First-principles data

Within r²SCAN+U+rVV10, Ni3Fe2(SeO3)6·2H2O (P-1) is found to have an energy cost of exfoliation per unit area (ΔE<sub>exf</sub>) of 38.7 meV Å⁻².
Within rev-vdW-DF2, CdIn2F4 (I4/mmm) is found to have an energy cost of exfoliation per unit area (ΔE<sub>exf</sub>) of 22.7 meV Å⁻², an ionisation energy of a free-standing layer of 5.28 eV, a total magnetic moment per area of an isolated single layer of 0 μB per nm², a calculated offset of the lowest direct gap above the band gap E<sub>g</sub> in a free-standing single layer of 1.16 eV and a calculated band gap increase from bulk to freestanding monolayer of 0.47 eV.
Within optB86b-vdW, TiSe<sub>3</sub> (#11) is found to have an energy cost of exfoliation per unit area (ΔE<sub>exf</sub>) of 25.9 meV Å⁻², an ionisation energy of a free-standing layer of 5.07 eV, a total magnetic moment per area of an isolated single layer of 0 μB per nm², a calculated band gap increase from bulk to freestanding monolayer of 0.00 eV and a work function difference ΔΦ between the two faces of a free-standing layer of 0.00 eV.